When SrPtSi(001) (space group P2₁3, cubic) (9.8 Å thick layer) is calculated with AM05 (remark: doubtful: it includes the strain energy of another functional's geometry), the specific surface energy is 1.32 J/m^2.
We ran PBE+D3(BJ) on a 2D sheet of WMoS₂Se₂ (space group Cm, monoclinic) (3L) and found that its cleaving energy is 0.58 J/m^2.
We ran optB86b-vdW on a neutral B vacancy in w-BN (space group P63mc) (48-atom cell, B-rich) (remark: doubtful: it includes the strain energy of another functional's geometry) and found that its formation energy is 8.07 eV.
When a neutral Ni-on-Nb antisite in NbNiSi (space group F-43m) (24-atom cell, from the pure elements) is calculated with PW91, the formation energy is -0.05 eV.